Calculated properties

Within HSE, NaCuHg<sub>2</sub>F<sub>8</sub> (space group Cmmm, orthorhombic) is found to have a theoretical bandgap energy of 2.59 eV.
C<sub>4</sub>H<sub>6</sub>N<sub>2</sub>O<sub>3</sub> (space group P2<sub>1</sub>2<sub>1</sub>2<sub>1</sub>, orthorhombic) was studied in HSE, where its theoretical bandgap energy equals 4.93 eV.
MgMn<sub>4</sub>O<sub>8</sub> (space group P-1, triclinic) was studied in r2SCAN+U, where its theoretical bandgap energy equals 1.29 eV.
Within r²SCAN, Na<sub>3</sub>Cd<sub>3</sub>ReO<sub>8</sub> (space group R-3m, rhombohedral) is found to have a theoretical bandgap energy of 2.01 eV.
Cu<sub>3</sub>Pt<sub>3</sub>S<sub>8</sub> (space group R-3m, rhombohedral) was studied in r²SCAN, where its theoretical bandgap energy equals 0.00 eV.
Within r2SCAN+rVV10, MgIn<sub>4</sub>SnSe<sub>8</sub> (space group R3m, rhombohedral) is found to have a theoretical bandgap energy of 0.00 eV.
Within r²SCAN, NiAu8Zn2 (space group C2/m) is found to have a theoretical bandgap energy of 0.00 eV.
Y<sub>2</sub>Ni<sub>5</sub>Zn<sub>5</sub> (space group Pmmm, orthorhombic) was studied in r²SCAN, where its theoretical bandgap energy equals 0.00 eV.
Within HSE, Sr<sub>2</sub>AgPbCl<sub>8</sub> (space group P-1, triclinic) is found to have a theoretical bandgap energy of 1.52 eV.
Within r2SCAN+U+rVV10, Cu<sub>2</sub>PuBr<sub>6</sub> (space group P2<sub>1</sub>/c, monoclinic) is found to have a theoretical bandgap energy of 0.53 eV.
K<sub>2</sub>Zr(PO<sub>4</sub>)<sub>2</sub> (space group P-3, trigonal) was studied in r²SCAN, where its theoretical bandgap energy equals 5.36 eV.
Within HSE, Ag3TiF7 (space group R3m) is found to have a theoretical bandgap energy of 3.38 eV.